Calculated properties

Calculations on an O atom (bonded to 1 Ga and 2 Zn; 3.24 Å from the defect) at an O vacancy (charge 0; the missing O was bonded to 2 Ga and 1 Zn; nearest metals Ga at 1.5 Å, Ga at 1.7 Å, Zn at 2.6 Å, Zn at 3.2 Å and Ga at 3.6 Å) in amorphous Ga-Zn-O with Ga:Zn = 2:1 with r2SCAN (remark: such values missed their lab check; a learned potential made the glass) yield a ¹⁷O C_Q of 5.50 MHz and a η (EFG) of 0.09.